Simulation summary

| formula | space group | case | functional | remark | result |
|---|---|---|---|---|---|
| OsAl | #221 | substitutional tin on the aluminum site | DFT (r2SCAN) | - | Bader charge of Sn 0.87 e; magnetic moment of Sn 0 μB; relaxation volume 6.8 Å³; shortest Sn-Os distance 2.65 Å; shortest Sn-Al distance 3.03 Å |
| MoN | #62 | substitutional tin on the molybdenum site | DFT (r2SCAN) | - | Bader charge of Sn 1.79 e; magnetic moment of Sn 0 μB; relaxation volume 5.3 Å³; shortest Sn-N distance 2.19 Å; shortest Sn-Mo distance 2.74 Å |
| HfO2(-111) (monoclinic, fluorinated, F coverage 18.3 nm⁻²) | - | Sn atom (bonded to 4 N) of intact adsorbed Sn(NMe2)4, θ = 0.76 nm⁻² | r²SCAN on r²SCAN+rVV10 geometries | the surface is metastable, as it has a lower form; a bond of the surface opens | Bader charge of Sn (ground state) 2.04 e; Bader charge of Sn (with the core hole, counting its charge) 2.20 e; adsorbate's gain of Bader electrons with the core hole (which overstates the charge transfer) 0.12 |
| WN | #221 | substitutional tin on the nitrogen site | DFT (r2SCAN) | - | Bader charge of Sn 1.31 e; magnetic moment of Sn 0 μB; relaxation volume 13.9 Å³; shortest Sn-N distance 2.14 Å; shortest Sn-W distance 2.78 Å |
| HfC | Fm-3m | added Sn atom, having taken the site of one C, which it pushed off | DFT (r2SCAN) | - | Bader charge of Sn -0.47 e; magnetic moment of Sn 0 μB; relaxation volume 26.8 Å³; shortest Sn-C distance 2.19 Å; shortest Sn-Hf distance 2.57 Å |